DFT results

* LaHfNbO6 (lanthanum hafnium niobium oxide) (P-31c): r2SCAN elastic constant (C11) 277 GPa, elastic constant (C12) 141 GPa, elastic constant (C13) 94.5 GPa, elastic constant (C33) 151 GPa, elastic constant (C44) 54.7 GPa, elastic constant (C15) 21.0 GPa
* intermetallic LaCo13 (Fm-3c): r2SCAN (remark: elastically unstable) elastic constant (C11) 249 GPa, elastic constant (C12) 147 GPa, elastic constant (C44) -5.4 GPa
* intermetallic Ca5Pt4Ag (P4/mmm): r2SCAN elastic constant (C11) 108 GPa, elastic constant (C12) 52.2 GPa, elastic constant (C13) 47.3 GPa, elastic constant (C33) 97.8 GPa, elastic constant (C44) 34.1 GPa, elastic constant (C66) 34.5 GPa
* NbCo3Ga2 (P4/mmm): r2SCAN elastic constant (C11) 224 GPa, elastic constant (C12) 99.0 GPa, elastic constant (C13) 141 GPa, elastic constant (C33) 243 GPa, elastic constant (C44) 124 GPa, elastic constant (C66) 103 GPa
* Cu3TeS (P21/m): r2SCAN+rVV10 elastic constant (C46) 1.0 GPa
* SmFe2Ge2 (I4/mmm): r2SCAN elastic constant (C11) 173 GPa, elastic constant (C12) 90.1 GPa, elastic constant (C13) 70.8 GPa, elastic constant (C33) 187 GPa, elastic constant (C44) 54.8 GPa, elastic constant (C66) 83.8 GPa
* SrTa3Se6 (P63/mcm): r2SCAN+rVV10 elastic constant (C11) 145 GPa, elastic constant (C12) 40.3 GPa, elastic constant (C13) 27.3 GPa, elastic constant (C33) 89.4 GPa, elastic constant (C44) 25.0 GPa
* InF3 (indium fluoride) (Pnma): r2SCAN elastic constant (C44) 12.3 GPa, elastic constant (C55) 56.8 GPa, elastic constant (C66) 10.2 GPa
* MgPdCuSi (F-43m): r2SCAN elastic constant (C11) 148 GPa, elastic constant (C12) 120 GPa, elastic constant (C44) 49.7 GPa
* intermetallic Zr5Zn (C2/m): r2SCAN elastic constant (C44) 45.9 GPa, elastic constant (C55) 38.6 GPa, elastic constant (C66) 55.8 GPa, elastic constant (C15) 3.0 GPa, elastic constant (C25) -8.5 GPa, elastic constant (C35) 4.3 GPa
* hexagonal MnInO3 (P63cm): r2SCAN+U elastic constant (C11) 244 GPa, elastic constant (C12) 157 GPa, elastic constant (C13) 136 GPa, elastic constant (C33) 321 GPa, elastic constant (C44) 98.7 GPa
* beta-V2O5 (P21/m): r2SCAN+rVV10 elastic constant (C11) 197 GPa, elastic constant (C12) 70.0 GPa, elastic constant (C13) 17.6 GPa, elastic constant (C22) 284 GPa, elastic constant (C23) 39.5 GPa, elastic constant (C33) 49.0 GPa
* Ba4Ti11O26 (P1): r2SCAN elastic constant (C11) 261 GPa, elastic constant (C12) 98.5 GPa, elastic constant (C13) 80.5 GPa, elastic constant (C22) 153 GPa, elastic constant (C23) 66.9 GPa, elastic constant (C33) 203 GPa
* Sr2GeS4 (P21/m): r2SCAN+rVV10 elastic constant (C11) 75.6 GPa, elastic constant (C12) 20.9 GPa, elastic constant (C13) 30.3 GPa, elastic constant (C22) 67.9 GPa, elastic constant (C23) 18.6 GPa, elastic constant (C33) 79.9 GPa
* Ca4YSe5 (calcium yttrium selenide) (I4/m): r2SCAN+rVV10 elastic constant (C16) 15.4 GPa
* Ag3BiO4 (silver bismuth oxide) (P-43n): r2SCAN elastic constant (C11) 152 GPa, elastic constant (C12) 96.7 GPa, elastic constant (C44) 4.9 GPa